DFT results

1. BH on Ir(211) with 14.6 preadsorbed F atoms per nm², supercell area of 1.09 nm²: RPBE//rev-vdW-DF2 (remark: the same calculation in rev-vdW-DF2 missed its lab check on clean surfaces; the layer rearranges into a higher form than its reference, and a lower one may exist; the layer has a lower arrangement that the search missed) E_f (vs. BH3(g), H2(g)) -0.61 eV, change in adsorption energy relative to the clean surface (positive = weaker binding) 1.58 eV